Computed values

rev-vdW-DF2 on r2SCAN+rVV10 geometries run on Zn single atom on pristine 1T-phase SnS2 monolayer, free-standing (remark: the same calculation in r2SCAN+rVV10 missed its lab check; may not be converged) finished: saddle-point energy for permeation relative to the free atom = 2.33 eV
r2SCAN+SOC run on L21 LaAg2In, r2SCAN structure (remark: the lattice has imaginary phonons at 295 K in one or more functionals) finished: average carrier speed at the Fermi level = 6.79 ×10⁵ m/s
harmonic transition-state theory on rev-vdW-DF2 run on step in which adsorbed CHCCHCHCCH and adsorbed O react to give adsorbed CHCCHCHCC and adsorbed OH on Mo(111) (remark: this method missed its lab check on barriers) finished: log10(k_f/s⁻¹) at 200 °C, per site at unit coverages = 0.4, log10(k_f/s⁻¹) at 300 °C, per site at unit coverages = 2.6, log10(k_f/s⁻¹) at 400 °C, per site at unit coverages = 4.2, log10 of the backward rate constant in site⁻¹ s⁻¹ at 300 °C and unit coverages = 5.4
r²SCAN run on Mg at the coincidence interface of Mo(110) with Ti-terminated TiN(111), one solute atom per 0.98 nm², matched at 14:13 surface cells, rotated by 0.8°, TiN strained by 0.2% and -2.7% (remark: this method missed its lab check; an idealized interface, with no sites tried inside the TiN) finished: ΔW_sep per solute atom (Rice-Wang), solute on the TiN fracture surface, negative for embrittlement = -1.03 eV, solute-induced change in the work of separation per unit area, with the solute left on the TiN fracture surface = -0.17 J/m2